## ZnTiSiO5 (space group Cc), indium-for-zinc substitution, site fraction 1/4
r2SCAN results
net spin moment of the cell: 1 μB
largest spin moment on one atom: 0.502 μB

## Y2Sc4InN7 (space group C2/m), neutral Sc vacancy (site 1 of 2), 42-atom cell
r2SCAN results
remark: doubtful: the moment doesn't fit the electron count, so bands are partly filled on this k-mesh
net spin moment of the cell: 2.336 μB
largest spin moment on one atom: 0.326 μB

## Ag3TeSe3Br (space group R3m), P substituting for Se, 1 in 12
PBEsol results
remark: doubtful: the cell isn't fully relaxed
net spin moment of the cell: 0.738 μB
largest spin moment on one atom: 0.180 μB

## Ti4Pt3NiGe4 (space group R3m), neutral germanium-site vacancy (site 2 of 4), supercell size: 36 atoms
r²SCAN+rVV10 results
net spin moment of the cell: 1.998 μB
largest spin moment on one atom: 0.258 μB

## BaGaBO3F2 (space group P63/m), cadmium-for-gallium substitution, site fraction 1/6
PBEsol results
net spin moment of the cell: 1 μB
largest spin moment on one atom: 0.132 μB

## ReO2F3 (space group P21/c), N substituting for O (site 2 of 2), 1 in 16
LDA results
net spin moment of the cell: 1 μB
largest spin moment on one atom: 0.265 μB

## NiSnO3 (space group R3c), Fe substituting for Ni, 1 in 8
r2SCAN results
remark: doubtful: the moment doesn't fit the electron count, so bands are partly filled on this k-mesh
net spin moment of the cell: 2.156 μB
largest spin moment on one atom: 3.731 μB

## Ac2CoSnO6 (space group C2/m), copper-for-cobalt substitution, site fraction 1/4
mTASK results
remark: not the ground state
net spin moment of the cell: 10 μB
largest spin moment on one atom: 2.757 μB

## YAlGeO5 (space group Pbam), bismuth-for-germanium substitution, site fraction 1/4
r²SCAN+D3(BJ)-ATM results
remark: doubtful
net spin moment of the cell: 1 μB

## Sn3GeO8 (space group Cm), neutral Sn vacancy (site 2 of 3), 36-atom cell
r2SCAN results
net spin moment of the cell: 4 μB
largest spin moment on one atom: 0.786 μB

## AcOH (space group F-43m), arsenic-for-oxygen substitution, site fraction 1/8
r2SCAN results
net spin moment of the cell: 0.999 μB
largest spin moment on one atom: 0.314 μB

## In2Ga6Se7S (space group P3m1), chlorine-for-selenium substitution (site 3 of 7), site fraction 1/21
HLE16 results
remark: doubtful: the moment doesn't fit the electron count, so bands are partly filled on this k-mesh
net spin moment of the cell: 0.880 μB
largest spin moment on one atom: 0.101 μB

## In2Al4P5Sb (space group Cm), neutral aluminum-site vacancy (site 2 of 4), supercell size: 36 atoms
r2SCAN results
net spin moment of the cell: 0.997 μB
largest spin moment on one atom: 0.323 μB

## MoSSe (space group P3m1), rhenium-for-molybdenum substitution (next to 3 S and 3 Se), site fraction 1/12
r²SCAN+D3(BJ) results
remark: doubtful
net spin moment of the cell: 0.907 μB
largest spin moment on one atom: 0.341 μB

## Sr3V2O8 (strontium orthovanadate) (space group R-3m), indium-for-strontium substitution (10-fold site), site fraction 1/6
PBEsol results
remark: doubtful
net spin moment of the cell: 0.124 μB
largest spin moment on one atom: 0.030 μB

## akimotoite (MgSiO3) (space group R-3), Pd substituting for Mg, 1 in 8
r2SCAN results
net spin moment of the cell: 2 μB
largest spin moment on one atom: 1.324 μB